melt-quenched amorphous In<sub>2</sub>O<sub>3</sub>–ZnO (49.3 mol% In<sub>2</sub>O<sub>3</sub>, 50.7 mol% ZnO) was studied in r²SCAN+rVV10 (remark: a learned potential made the glass), where its ρ equals 6.457 g/cc, its E equals 95.0 GPa, its mean cation coordination number equals 5.02, its mean bond length ⟨d⟩ equals 2.108 Å and its per-atom formation energy equals -1.70 eV per atom.

Within r2SCAN, melt-quenched amorphous (HfO<sub>2</sub>)<sub>0.5</sub>(Al<sub>2</sub>O<sub>3</sub>)<sub>0.191</sub>(Lu<sub>2</sub>O<sub>3</sub>)<sub>0.125</sub>(SiO<sub>2</sub>)<sub>0.184</sub> (remark: a learned potential made the glass) is found to have a static relative permittivity ε<sub>r</sub> of 13.3.

Within r2SCAN, amorphous Ge22Te55Se23 (remark: a learned potential made the glass) is found to have a static relative permittivity ε<sub>r</sub> of 19.0.

a-W<sub>57</sub>Ti<sub>18</sub>P<sub>25</sub> (at.%) was studied in r2SCAN (remark: a learned potential made the glass), where its ρ equals 13.10 g/cc, its average coordination number equals 11.8, its mean bond length ⟨d⟩ equals 2.792 Å and its per-atom formation energy equals -0.152 eV per atom.

Within r²SCAN with HSE06's shift, melt-quenched amorphous Ge<sub>29</sub>Sb<sub>23</sub>Te<sub>41</sub>Se<sub>7</sub> (at.%) (remark: a learned potential made the glass) is found to have a refractive index (1550 nm) of 5.009.

Within r2SCAN, melt-quenched amorphous (Al<sub>2</sub>O<sub>3</sub>)<sub>0.6</sub>(ZrO<sub>2</sub>)<sub>0.32</sub>(TiO<sub>2</sub>)<sub>0.08</sub> (remark: a learned potential made the glass) is found to have a static relative permittivity ε<sub>r</sub> of 10.9.

melt-quenched amorphous (SiO<sub>2</sub>)<sub>0.723</sub>(Al<sub>2</sub>O<sub>3</sub>)<sub>0.169</sub>(MgO)<sub>0.072</sub>(P<sub>2</sub>O<sub>5</sub>)<sub>0.036</sub> was studied in r²SCAN with HSE06's shift (remark: a learned potential made the glass), where its theoretical Tauc-plot optical bandgap equals 6.71 eV and its refractive index (633 nm) equals 1.487.

Within r²SCAN+rVV10, melt-quenched amorphous Sb<sub>22</sub>S<sub>78</sub> (at.%) (remark: a learned potential made the glass) is found to have a ρ of 3.182 g/cc, an E of 14.7 GPa, a mean bond length ⟨d⟩ of 2.338 Å and a per-atom formation energy of -0.0471 eV per atom.

amorphous Si63Ca32Y5 oxynitride with 47% N was studied in r2SCAN (remark: a learned potential made the glass), where its static relative permittivity ε<sub>r</sub> equals 10.4.

melt-quenched amorphous Si<sub>0.68</sub>Al<sub>0.26</sub>Ti<sub>0.06</sub>O<sub>1.63</sub>N<sub>0.16</sub> was studied in HSE06 (remark: a learned potential made the glass), where its theoretical E<sub>g</sub> (with band tails) equals 3.97 eV.

melt-quenched amorphous Al<sub>2</sub>O<sub>3</sub>–HfO<sub>2</sub> (83.5 mol% Al<sub>2</sub>O<sub>3</sub>, 16.5 mol% HfO<sub>2</sub>) was studied in r²SCAN+rVV10 (remark: a learned potential made the glass), where its ρ equals 3.894 g/cc, its E equals 153 GPa, its mean cation coordination number equals 4.73, its mean bond length ⟨d⟩ equals 1.845 Å and its per-atom formation energy equals -3.27 eV per atom.

Within r²SCAN with HSE06's shift, melt-quenched amorphous Ge<sub>30</sub>Sb<sub>28</sub>Te<sub>29</sub>S<sub>13</sub> (at.%) (remark: a learned potential made the glass; this method failed a lab check: Tauc gap, between like materials) is found to have a theoretical Tauc-plot optical bandgap of 0.464 eV.

amorphous Sb22Ge17S37Se24 was studied in r²SCAN with HSE06's shift (remark: a learned potential made the glass), where its refractive index (1550 nm) equals 2.711.

melt-quenched amorphous C<sub>50</sub>Si<sub>30</sub>H<sub>14</sub>B<sub>6</sub> (mass density 2.695 g cm⁻³) was studied in r²SCAN with HSE06's shift (remark: a learned potential made the glass; this method failed a lab check: refractive index), where its refractive index (633 nm) equals 2.735.

Within r2SCAN, melt-quenched amorphous (HfO<sub>2</sub>)<sub>0.758</sub>(Ta<sub>2</sub>O<sub>5</sub>)<sub>0.242</sub> (remark: a learned potential made the glass) is found to have a static relative permittivity ε<sub>r</sub> of 18.5.

melt-quenched amorphous B<sub>39</sub>C<sub>61</sub> (at.%, mass density 3.122 g cm⁻³) was studied in r²SCAN+rVV10 (remark: a learned potential made the glass), where its E equals 628 GPa, its average coordination number equals 4.40, its mean bond length ⟨d⟩ equals 1.600 Å, its per-atom formation energy equals 0.538 eV per atom and its mean normal stress (positive in compression) equals 30 GPa.

melt-quenched amorphous Ge<sub>17</sub>Te<sub>6</sub>Se<sub>57</sub>S<sub>20</sub> (at.%) was studied in r²SCAN+rVV10 (remark: a learned potential made the glass), where its ρ equals 3.908 g/cc, its E equals 12.6 GPa, its average coordination number equals 2.35, its mean bond length ⟨d⟩ equals 2.345 Å and its per-atom formation energy equals -0.0772 eV per atom.

Within r2SCAN, a-Fe<sub>77</sub>Cr<sub>5</sub>P<sub>18</sub> (at.%) (remark: a learned potential made the glass) is found to have a ρ of 7.093 g/cc, an average coordination number of 12.3, a mean bond length ⟨d⟩ of 2.574 Å and a per-atom formation energy of -0.0674 eV per atom.

amorphous Sn76Mg19Ga5 oxide was studied in r²SCAN+rVV10 (remark: a learned potential made the glass), where its ρ equals 6.048 g/cc, its E equals 118 GPa, its mean cation coordination number equals 5.65, its mean bond length ⟨d⟩ equals 2.061 Å and its per-atom formation energy equals -1.91 eV per atom.

melt-quenched amorphous As<sub>24</sub>Se<sub>76</sub> (at.%) was studied in r²SCAN+D3 (remark: a learned potential made the glass), where its theoretical gap without tail states equals 1.62 eV.

Within r²SCAN+rVV10, melt-quenched amorphous (SnO<sub>2</sub>)<sub>0.5</sub>(ZnO)<sub>0.337</sub>(Ga<sub>2</sub>O<sub>3</sub>)<sub>0.163</sub> (remark: a learned potential made the glass) is found to have a ρ of 6.018 g/cc, an E of 120 GPa, a mean cation coordination number of 5.06, a mean bond length ⟨d⟩ of 2.003 Å and a per-atom formation energy of -1.78 eV per atom.

melt-quenched amorphous Si<sub>0.62</sub>Al<sub>0.22</sub>B<sub>0.16</sub>O<sub>1.02</sub>N<sub>0.53</sub> was studied in r²SCAN+rVV10 (remark: a learned potential made the glass), where its ρ equals 2.640 g/cc, its E equals 126 GPa, its mean cation coordination number equals 3.87, its mean bond length ⟨d⟩ equals 1.673 Å and its per-atom formation energy equals -2.21 eV per atom.

Within r²SCAN with HSE06's shift, melt-quenched amorphous (Al<sub>2</sub>O<sub>3</sub>)<sub>0.274</sub>(ZrO<sub>2</sub>)<sub>0.519</sub>(La<sub>2</sub>O<sub>3</sub>)<sub>0.207</sub> (remark: a learned potential made the glass) is found to have a theoretical Tauc-plot optical bandgap of 5.47 eV and a refractive index (633 nm) of 1.991.

melt-quenched amorphous (SnO<sub>2</sub>)<sub>0.456</sub>(ZnO)<sub>0.373</sub>(SiO<sub>2</sub>)<sub>0.135</sub>(Ga<sub>2</sub>O<sub>3</sub>)<sub>0.036</sub> was studied in r²SCAN+rVV10 (remark: a learned potential made the glass), where its ρ equals 5.611 g/cc, its E equals 108 GPa, its mean cation coordination number equals 5.02, its mean bond length ⟨d⟩ equals 1.986 Å and its per-atom formation energy equals -1.90 eV per atom.